DFT results

orthorhombic vanadium dioxide (VO2) in Pnma, (010) surface plane, t_film = 7.6 Å by MACE-MPA-0 (machine-learned potential) → surface energy 0.49 J/m2
trigonal ordered In0.25Ga0.75N in P3m1 by GGA-PBEsol → lattice constant a 3.263 Å, lattice constant c 10.71 Å, density 6.388 g/cm³, mean distance to the nearest neighbour 1.961 Å, mean distance from In to its 4 nearest neighbours 2.102 Å